First-principles data

At the SCAN level, Zr<sub>6</sub>Si<sub>2</sub>BC (C2/m) (remark: doubtful: it includes the strain energy of another functional's geometry) shows a formation energy of -0.8 eV atom⁻¹.
At the r2SCAN level, Al<sub>6</sub>Zr<sub>3</sub>HfSc<sub>2</sub> (P1) shows a formation energy of -0.5 eV atom⁻¹.
At the PBEsol level, V2ZrTaW4Si4 (Amm2) shows a formation energy of -0.4 eV atom⁻¹.
According to MS0, Sr2RhMnN (P4/mmm) has a formation energy of -0.1 eV atom⁻¹.
According to vdW-DF3-opt1, ZnAuCsSe<sub>2</sub> (Cmme) (remark: doubtful: it includes the strain energy of another functional's geometry) has a formation energy of -0.7 eV atom⁻¹.
In experiments on MoB2 (P6/mmm), the formation enthalpy is -96.2 kJ/mol (hexagonal, 298 K). At the PET-OMat-S (machine-learned potential) level, α-molybdenum diboride shows a formation energy of -0.3 eV atom⁻¹.
At the SevenNet-0 (machine-learned potential) level, PbYb<sub>3</sub>C (Pm-3m) shows a formation energy of -0.2 eV atom⁻¹.
According to r2SCAN, CrNi7 (Fm-3m) (remark: doubtful: it includes the strain energy of another functional's geometry) has a formation energy of 0.0 eV atom⁻¹.
According to PET-OMat-S (machine-learned potential), Ta2Mo9 (C2/m) has a formation energy of -0.1 eV atom⁻¹.
At the r2SCAN level, In<sub>2</sub>Ta<sub>3</sub>Te<sub>6</sub> (R32) shows a formation energy of -0.3 eV atom⁻¹.
According to r2SCAN, Ag<sub>3</sub>GeF<sub>7</sub> (R3m) has a formation energy of -1.8 eV atom⁻¹.
According to PET-OMAD-S (machine-learned potential), SnAu<sub>2</sub>Sb (Fd-3m) has a formation energy of 0.0 eV atom⁻¹.